{"formula": "amorphous In-Ga oxide (In:Ga = 3:1)", "case": "O atom (bonded to 4 In; to 3 In without the defect; 3.70 Å from the defect) at interstitial H (charge -1; as H on metal; nearest metals In at 1.8 Å, In at 2.1 Å, In at 2.3 Å, In at 2.8 Å and In at 3.5 Å)", "xc": "LAK on r2SCAN geometries", "remark": "such values missed their lab check; a learned potential made the glass; usually not the lowest form at this charge", "¹⁷O QCC (C_Q) [MHz]": -2.46}